DFT results

crystal & functional & remark & standard deviation over sites of the filled Kohn-Sham level of H (charge -1) [eV] \\
\hline
interstitial H in non-crystalline SnO2 & HSE06 & a learned potential made the glass; probably too shallow; leaves out levels buried in the valence band & 0.33 \\